Calculated properties

optB88-vdW//r2SCAN+rVV10 gives bis(cyclopentadienyl)dimethylhafnium adsorbed on a full inhibitor layer of aniline (bound by aniline → C6H6N* + ½ H2; 2.7 per nm²), less one molecule per cell, on bare W(110) (1.48 nm² cell) (remark: not checked against measurements) a molecular adsorption energy (negative if bound) of -1.15 eV.
rev-vdW-DF2//r2SCAN+rVV10 gives H2 adsorbed on a-HfO₂ (6.7 OH nm⁻²) bearing Mo(cht)(CO)₂* from Mo(cht)(CO)₃ → Mo(cht)(CO)₂* + CO (supercell area of 1.19 nm²) (remark: not checked against measurements; one patch of a glass that a learned potential made; the precursor's own reaction is doubtful; the reference surface relaxed to a lower form) a molecular adsorption energy (negative if bound) of -0.10 eV.
rev-vdW-DF2//r2SCAN+rVV10 predicts that tricarbonyl(trimethylenemethane)ruthenium adsorbed on a full inhibitor layer of diethyl sulfide (bound by Et2S → C2H5S* + C2H5*; 2.5 per nm²) on bare Ru(0001) (1.57 nm² cell) (remark: not checked against measurements) has a molecular adsorption energy (negative if bound) of -0.59 eV.
rev-vdW-DF2//r2SCAN+rVV10 gives the reaction [C2H3O2]* + MoCl5 → Cl* + [C2H3O2]MoCl4 at a full inhibitor layer of acetic acid (bound by AcOH + OH* → C2H3O2* + H2O; 3.4 per nm²), less one molecule per cell, on amorphous WO₃ with 4.1 OH/nm² (model of the native oxide on W) (supercell area of 1.46 nm²) (remark: not checked against measurements; one patch of a glass that a learned potential made) an energy of the adsorbed products relative to the separated reactants of -0.65 eV and a ΔEr for non-interacting reactants going to non-interacting products of -0.09 eV.
r2SCAN+rVV10 predicts that the reaction RuCpEt(CO)2 → Ru(C5H5)(CO)2* + Et* (RuCpEt(CO)2 = dicarbonyl(cyclopentadienyl)(ethyl)ruthenium) at a full inhibitor layer of butanethiol (bound by BuSH → C4H9S* + ½ H2; 5.6 per nm²), less one molecule per cell, on bare (100) face of TiN (supercell area of 1.78 nm²) (remark: not checked against measurements; from a constrained structure, not a true saddle; its electronic state is in doubt; the inhibitors move aside, over an unknown barrier; the reference layer relaxed to a lower form) has a ΔE‡ (from the adsorbed state) of 3.90 eV.
optB88-vdW//r2SCAN+rVV10 gives the reaction Ru(EtCp)2 → C14H17Ru* + H* (by C-H scission; Ru(EtCp)2 = bis(ethylcyclopentadienyl)ruthenium) at a full inhibitor layer of butanethiol (bound by BuSH → C4H9S* + ½ H2; 6.5 per nm²) on bare NiAl(110) (0.92 nm² cell) (remark: not checked against measurements; a surface atom is drawn up, over an unknown barrier; an inhibitor lifts off the surface, over an unknown barrier; crowded by its periodic images; from a constrained structure, not a true saddle; includes a rearrangement of the surface; its electronic state is in doubt) a ΔE‡ (from the adsorbed state) of 3.20 eV.
rev-vdW-DF2//r2SCAN+rVV10 predicts that the reaction N-[C6H12BO2]* + HfCl4 → N-HfCl3* + [C6H12BO2]Cl at a full inhibitor layer of pinacolborane (bound by HBpin + H* → BC6H12O2* + H2; 1.7 per nm²) on amorphous Si3N4 with 4.3 NH2 and 4.3 NH per nm² (1.16 nm² cell) (remark: not checked against measurements; an unconfirmed saddle; its edge-sharing tetrahedra may be unusually reactive; one patch of a glass that a learned potential made; the slab has a lower form) has a transition-state level, with the zero of energy at the separated reactants of 0.36 eV and a ΔE‡ (from the adsorbed state) of 1.67 eV.
HSE06-D3(BJ)//r2SCAN+rVV10 gives the reaction MoOF3* + H2 → MoHF3(OH)* on amorphous Al₂O₃ with 7.2 OH per square nanometre, following O-H* + MoOF₄ → O-MoOF₃* + HF (supercell area of 1.11 nm²) (remark: not checked against measurements; one patch of a glass that a learned potential made; the slab has a lower form) an energy of the adsorbed products relative to the separated reactants of 0.88 eV.
optB88-vdW//r2SCAN+rVV10 predicts that the reaction [C6H6N]* + HfCl4 → Cl* + [C6H6N]HfCl3* at a full inhibitor layer of aniline (bound by aniline → C6H6N* + ½ H2; 3.9 per nm²) on molybdenum (110) surface with an ordered (2×1) oxygen adlayer in three-fold hollows at half-monolayer coverage (supercell area of 1.82 nm²) (remark: not checked against measurements; the top may be a constrained point on the way into the layer) has a transition-state level, with the zero of energy at the separated reactants of 0.69 eV.
ωB97M-V//r2SCAN+rVV10 gives the reaction Si-H* + Hf(MeCp)2Me(OMe) → Si-Hf(MeCp)2(OMe)* + CH4 (Hf(MeCp)2Me(OMe) = methoxo(methyl)bis(methylcyclopentadienyl)hafnium) on Si(100)-(2×1), with one NH2 and one H on each dimer, and every NH2 on the same side of the row (1.18 nm² cell) (remark: r2SCAN+rVV10 missed its lab check on barriers) a transition-state level, with the zero of energy at the separated reactants of 0.91 eV.
transition-state theory on r2SCAN+rVV10 predicts that the reaction Ru(EtCp)(NC4H4) → C11H12NRu* + H* (by C-H scission; Ru(EtCp)(NC4H4) = (ethylcyclopentadienyl)(pyrrolyl)ruthenium) at a full inhibitor layer of butanethiol (bound by BuSH → C4H9S* + ½ H2; 6.1 per nm²), less one molecule per cell, on bare Cu(111) (1.48 nm² cell, gas at 10 Pa) (remark: not checked against measurements; assumes that the H is carried off; with estimated vibrations) has a base-10 logarithm of the per-site net rate in s⁻¹ at 150 °C, assuming no competing reactions of -25.7, a base-10 logarithm of the per-site net rate in s⁻¹ at 250 °C, assuming no competing reactions of -20.9 and a base-10 logarithm of the per-site net rate in s⁻¹ at 350 °C, assuming no competing reactions of -17.6.
HSE06-D3(BJ)//r2SCAN+rVV10 gives the reaction Ge-H* + PH2(tBu) → Ge-tBu* + PH3 (PH2(tBu) = (tert-butyl)phosphine) on H-terminated Ge(100)-(2×1), one H per surface dimer atom (supercell area of 1.28 nm²) (remark: not checked against measurements) a ΔEr for non-interacting reactants going to non-interacting products of -0.41 eV.
transition-state theory on r2SCAN+rVV10 gives MoO2Cl2 adsorbed on a full inhibitor layer of (dimethylamino)dimethyl(octyl)silane (bound by SiMe2(nOct)(NMe2) + H* → SiC10H23* + C2H7N; 2.8 per nm²) on amorphous SiO₂ film surface with an areal OH density of 4.1/nm² (1.45 nm² supercell, gas pressure 10 Pa) (remark: not checked against measurements; one patch of a glass that a learned potential made; the slab has a lower form; with estimated vibrations) a log10 of the equilibrium site occupancy (fraction of sites) by the intact molecule at 400 °C, neglecting reactions of -8.3.
transition-state theory on rev-vdW-DF2//r2SCAN+rVV10 predicts that bis(ethylcyclopentadienyl)ruthenium adsorbed on a full inhibitor layer of ethanol (bound by EtOH + OH* → C2H5O* + H2O; 3.4 per nm²) on a-MoO₃ with 4.1 OH/nm² (Mo native oxide model) (supercell area of 1.46 nm²) (remark: not checked against measurements; its electronic state is in doubt; one patch of a glass that a learned potential made; with estimated vibrations) has an Arrhenius Ea for molecular desorption at 250 °C of 0.76 eV, a log10(k_des/s⁻¹) for molecular desorption at 150 °C of 9.1, a log10(k_des/s⁻¹) for molecular desorption at 250 °C of 10.9 and a log10(k_des/s⁻¹) for molecular desorption at 350 °C of 12.1.
transition-state theory on optB88-vdW//r2SCAN+rVV10 predicts that tetrakis(dimethylamido)hafnium adsorbed on bare (111) face of iridium (supercell area of 1.02 nm²) (remark: not checked against measurements) has an Arrhenius Ea for molecular desorption at 250 °C of 3.43 eV, a log10(k_des/s⁻¹) for molecular desorption at 150 °C of -16.8, a log10(k_des/s⁻¹) for molecular desorption at 250 °C of -9.0, a log10(k_des/s⁻¹) for molecular desorption at 350 °C of -3.7 and a log10(k_des/s⁻¹) for molecular desorption at 450 °C of 0.1.
transition-state theory on optB88-vdW//r2SCAN+rVV10 gives the reaction MoCl5 → MoCl4* + Cl* at a full inhibitor layer of (dimethylamino)trimethylsilane (bound by SiMe3(NMe2) + H* → SiC3H9* + C2H7N; 2.8 per nm²) on OH-terminated wurtzite ZnO(0001) with a bridging hydroxyl density of 5.6 nm⁻² (1.44 nm² supercell, gas pressure 10 Pa) (remark: not checked against measurements; from a constrained structure, not a true saddle; in the adsorbed product the ligand only bridges to the surface; the polar slab has an unscreened field; the product can fall back, so it assumes a further step that takes 1 s; the top may be a constrained point on the way into the layer; with estimated vibrations) a base-10 logarithm of the per-site net rate in s⁻¹ at 250 °C, assuming no competing reactions of -13.3, a base-10 logarithm of the per-site net rate in s⁻¹ at 400 °C, assuming no competing reactions of -13.6 and a base-10 logarithm of the per-site net rate in s⁻¹ at 550 °C, assuming no competing reactions of -13.8.
transition-state theory on optB88-vdW//r2SCAN+rVV10 gives bis(ethylcyclopentadienyl)ruthenium adsorbed on a full inhibitor layer of butanethiol (bound by BuSH + OH* → C4H9S* + H2O; 3.8 per nm²) on amorphous RuO₂ film on Ru(0001) bearing 3.8 OH/nm² (model of the native oxide on Ru) (supercell area of 1.57 nm²) (remark: not checked against measurements; its electronic state is in doubt; one patch of a glass that a learned potential made; with estimated vibrations) an Arrhenius Ea for molecular desorption at 250 °C of 0.79 eV, a log10(k_des/s⁻¹) for molecular desorption at 150 °C of 8.8, a log10(k_des/s⁻¹) for molecular desorption at 250 °C of 10.7 and a log10(k_des/s⁻¹) for molecular desorption at 350 °C of 11.9.
transition-state theory on optB88-vdW//r2SCAN+rVV10 predicts that the reaction Ru(tmm)(CO)3 → Ru(tmm)(CO)2* + CO (Ru(tmm)(CO)3 = tricarbonyl(trimethylenemethane)ruthenium) at a full inhibitor layer of ethanol (bound by EtOH + OH* → C2H5O* + H2O; 4.5 per nm²) on hydroxylated monoclinic ZrO₂(1̄11) facet bearing 4.5 bridging OH groups per square nanometer (1.33 nm² supercell, gas pressure 10 Pa) (remark: not checked against measurements; a higher saddle may lie on the way; from a constrained structure, not a true saddle; the constraint may raise the top; with estimated vibrations) has a log10 of the forward rate constant from the adsorbed state (s⁻¹) at 250 °C of -20.3.
transition-state theory on rev-vdW-DF2//r2SCAN+rVV10 gives the reaction O-H* + RuCpEt(CO)2 → O-RuEt(CO)2* + CpH (RuCpEt(CO)2 = dicarbonyl(cyclopentadienyl)(ethyl)ruthenium) on wurtzite-type CoO(0001) surface with a bridging OH coverage of 5.7 nm⁻² (model of the native oxide of Co) (1.40 nm² supercell, gas pressure 10 Pa) (remark: this method missed its lab check on sticking probabilities; this method nearly closes the oxide's gap) a base-10 logarithm of the per-site net rate in s⁻¹ at 150 °C, assuming no competing reactions of -8.1, a base-10 logarithm of the per-site net rate in s⁻¹ at 250 °C, assuming no competing reactions of -6.9, a base-10 logarithm of the per-site net rate in s⁻¹ at 350 °C, assuming no competing reactions of -6.1 and a base-10 logarithm of the per-site net rate in s⁻¹ at 450 °C, assuming no competing reactions of -5.5.
r2SCAN+rVV10 predicts that the reaction C5H13O2Si* + H2O → C5H14O2Si + OH* at a full inhibitor layer of trimethoxy(propyl)silane (bound by Si(nPr)(OMe)3 → SiC5H13O2* + CH3O*; 1.3 per nm²) on bare C54-TiSi2(001) (1.57 nm² cell) (remark: the slab has a lower form) has a dTS(H–Si) of the bond formed in the reaction of 1.80 Å, a dTS(O–H) of the bond cleaved in the reaction of 1.24 Å, a Si-Si distance at the transition state, for a bond that the reaction breaks of 2.76 Å, an O-Ti interatomic distance at the TS geometry (shorter of two bonds broken in the reaction) of 2.23 Å, a longer of the two scissile O–Ti bond lengths in the TS geometry of 2.25 Å and a lower bound on the magnitude of the imaginary vibrational frequency at the transition state of 1091 cm-1.
optB88-vdW//r2SCAN+rVV10 gives the reaction [C4H7O]* + MoCl5 → Cl* + [C4H7O]MoCl4* at a full inhibitor layer of butanal (bound by butanal → C4H7O* + ½ H2; 6.1 per nm²) on bare (0001) face of cobalt (supercell area of 1.47 nm²) (remark: not checked against measurements; a structure isn't fully relaxed; the top may be a constrained point on the way into the layer; the true top may be higher) a transition-state level, with the zero of energy at the separated reactants of 2.59 eV.
transition-state theory on r2SCAN+rVV10 predicts that the reaction Hf(MeCp)2Me(OMe) → C14H19HfO* + H* (by C-H scission; Hf(MeCp)2Me(OMe) = methoxo(methyl)bis(methylcyclopentadienyl)hafnium) on bare Pt(111) (1.07 nm² cell, gas at 10 Pa) (remark: this method missed its lab check on sticking probabilities; its electronic state is in doubt; with estimated vibrations) has a lg(A/s⁻¹) for the forward reaction of the adsorbed reactant, T = 250 °C of 13.1 and a log10 of the forward rate constant from the adsorbed state (s⁻¹) at 250 °C of 6.2.
transition-state theory on r2SCAN+rVV10 gives the reaction MoOCl4 → MoOCl3* + Cl* on bare TiC(100) (1.21 nm² cell, gas at 10 Pa) (remark: this method missed its lab check on sticking probabilities; the product can fall back, so it assumes a further step that takes 1 s) a base-10 logarithm of the per-site net rate in s⁻¹ at 150 °C, assuming no competing reactions of 1.9, a base-10 logarithm of the per-site net rate in s⁻¹ at 250 °C, assuming no competing reactions of 1.6, a base-10 logarithm of the per-site net rate in s⁻¹ at 350 °C, assuming no competing reactions of 1.3 and a base-10 logarithm of the per-site net rate in s⁻¹ at 450 °C, assuming no competing reactions of 1.2.
RPBE//r2SCAN+rVV10 predicts that the reaction Ru(dmbd)(CO)3 → RuC9H10O3* (in which its C bonds to the surface's N; Ru(dmbd)(CO)3 = tricarbonyl(2,3-dimethylbutadiene)ruthenium) on bare TaN(100) (cubic, distorted) (supercell area of 1.54 nm²) (remark: r2SCAN+rVV10 missed its lab check on barriers; a structure isn't fully relaxed; includes a rearrangement of the surface; its electronic state is in doubt; the adsorbed molecule has a nearly broken bond; the ideal slab's distortion is peculiar to this cell) has a ΔE‡ (from the adsorbed state) of 1.29 eV.